Computed values

## tetragonal KNaO (space group #129), ion: Na, by: vacancy
the learned potential PET-MAD (on structures that it relaxed and DFT didn't) results
MLIP energy barrier for sodium migration via the vacancy mechanism: 0.40 eV
ML-potential V_Na diffusion barrier E_mig for transport in all three directions: 2.12 eV

## monoclinic NaBaBO3 (space group #12), ion: Na, by: vacancy
the learned potential PET-MAD (on structures that it relaxed and DFT didn't) results
MLIP energy barrier for sodium migration via the vacancy mechanism: 0.77 eV
ML-potential V_Na diffusion barrier E_mig for transport in all three directions: 3.40 eV